Computed values

| formula | space group | method | remark | result |
|---|---|---|---|---|
| Mg₂Ti₃O₈ (magnesium titanium oxide) | P-1 | PBE0 | - | net magnetic moment 0.00 μB per atom |
| Re₂BeB₂ (rhenium beryllium boride) | P4/mbm | DFT (r2SCAN) | with spin-orbit coupling | energy above competing phases 55 meV/atom |